DFT results

compound & space group & functional & volume [Å³/atom] \\
\hline
S1 Se1 Sn2 & No. 26 & LDA & 24 \\
KSi3VO9 & P-6c2 & PBE+U & 14 \\